Simulation summary

- antimony replacing a dangling-bond silicon atom back-bonded to three oxygen atoms close to the interface of SiO₂ with the polar surfaces of 4H-SiC, depth 4.6 Å in a-SiO₂ from interface 1, on Si-face 4H-SiC (0001): r2SCAN (remark: one site in one model; shallow levels aren't counted) thermodynamically stable charge state over the entire 4H-SiC band gap 0.00 e
- C dangling bond (backed by three Si) with N in place of the C near the interface of Al2O3 on 4H-SiC(0001), interface 2 (Al₂O₃ on the carbon face, (0001̄), of 4H-SiC), 1.1 Å into the 4H-SiC: HISS (remark: one site in one model; shallow levels aren't counted) thermodynamically stable charge state over the entire 4H-SiC band gap 0.00 e